formula & case & method & remark & shortest bond from adsorbate H to surface Ir [Å] & largest-magnitude change in Si-H bond length on adsorption (signed) [Å] & largest-magnitude change in Si-C bond length on adsorption (signed) [Å] \\
\hline
SiHMe3 adsorbed on Ir(111), with a quarter layer of O in fcc hollows (2×2) & non-dissociative adsorption, θ = 0.98 nm⁻² & r2SCAN+rVV10 & at best metastable, as a reacted form is lower in r2SCAN+rVV10 & 1.66 & 0.109 & -0.020 \\